r2SCAN, from the optical spectrum predicts that Y2MgZn2 (space group I4/mmm) has a Drude plasma frequency of 3.54 eV.

DFT (r2SCAN) predicts that NiPdTe (space group Pnma) has a total magnetic moment per atom of 0.0 μB/atom.

phonons alone in r2SCAN, at 300 K predicts that LiPtTe (space group F-43m) has an electron mean free path λ at 300 K (r2SCAN) of 5.6 nm.

r2SCAN+rVV10 gives TlAuCl4 (space group P-1) a lowest optical phonon frequency at Γ of 30 cm^-1 and a max. Gamma-point phonon frequency (incl. LO/TO splitting) of 354 cm^-1.

r2SCAN, from the optical spectrum predicts that CsTh2Te6 (space group Immm) has a Drude plasma frequency of 3.65 eV.

phonons alone in PBEsol, at 300 K predicts that ThGeSe (space group I4/mmm) has an electron MFP at 300 K of 15.3 nm.

r2SCAN+rVV10, averaged at 300 K predicts that Cs2Sn2O3 (space group I4/mmm) has an average hole effective mass of 0.55 mₑ.

DFT (r2SCAN) gives IrSI (space group F-43m) (remark: without LO-TO splitting) an ω_max(Γ) of 378 cm^-1.

hybrid DFT (HSE06) gives Th2(CN2)N2 (space group P-3m1) a theoretical minimum vertical gap between the valence and conduction bands of 3.14 eV.

DD-r2SCANH with spin-orbit coupling predicts that ZnHf(CN2)3 (space group P-6c2) has a minimum direct energy gap less the fundamental gap with the dielectric-dependent hybrid DD-r²SCANH of 0.09 eV.

DFT (r2SCAN) predicts that ThRuTe (space group F-43m) has a calculated density of 10.26 g/cm3, an energy above the convex hull of competing phases of 95 meV per atom and an E_coh per atom of 5.68 eV atom⁻¹.

r2SCAN+rVV10 gives RbNaPbO3 (space group C2/c) a total magnetic moment per atom of 0.0 μB/atom.

r2SCAN with spin-orbit coupling gives CsBiHgSe3 (space group Cmcm) a r2SCAN spin splitting at the valence band maximum of 0.000 meV, a valence-band-edge Rashba constant calculated with r²SCAN of 0.00 eV Å, a r²SCAN spin-splitting energy ΔE at the CBM of 0.000 meV, a Rashba parameter at the conduction band minimum (r2SCAN) of 0.00 eV Å and a valley splitting at the valence band maximum (r2SCAN) of 0.000 meV.

r2SCAN+rVV10 gives MgAl2Te4 (space group I-42m) (remark: without LO-TO splitting) an ω_max(Γ) of 361 cm^-1.

DFT (r2SCAN) predicts that SrNiSn2 (space group Cmcm) has a total magnetic moment per atom of 0.0 μB/atom.

DFT (r2SCAN) gives Sr(SCN)2 (space group C2/c) a high-frequency dielectric constant of 3.24, a lowest optical phonon frequency at Γ of 52 cm^-1 and a max. Gamma-point phonon frequency (incl. LO/TO splitting) of 2133 cm^-1.